First-principles data

Task: estimate the r2SCAN result for FeEr2Si2 [C2/m, #12].
Answer: reflectance (450 nm) 43 %, reflectance (550 nm) 46 %, reflectance (633 nm) 50 % and reflectance (650 nm) 50 %

Q: What does r2SCAN give for Sc3MoB7 [Cmcm]?
A: The reflectance (450 nm) is 43 %, the reflectance (550 nm) is 45 %, the reflectance (633 nm) is 45 % and the reflectance (650 nm) is 46 %.

Q: What does r2SCAN give for AlPd24Y8 [Pm-3m, #221]?
A: The reflectance (450 nm) is 52 %, the reflectance (550 nm) is 57 %, the reflectance (633 nm) is 56 % and the reflectance (650 nm) is 56 %.

Q: What does r2SCAN give for titanium sesquisulfide (Ti2S3) [P2_1/m, #11]?
A: The reflectance (450 nm) is 29 %, the reflectance (550 nm) is 31 %, the reflectance (633 nm) is 29 % and the reflectance (650 nm) is 28 %.